DFT results

niobium nitride in #225, under [211] uniaxial tensile stress | r²SCAN (remark: in r2SCAN the structure is unstable, or nearly so, even before it's strained) | smallest niobium–nitrogen separation at maximum stress between atoms that were neighbours at zero strain: 2.2 Å | longest Nb-N distance at maximum stress among pairs that are neighbours in the undeformed lattice: 2.52 Å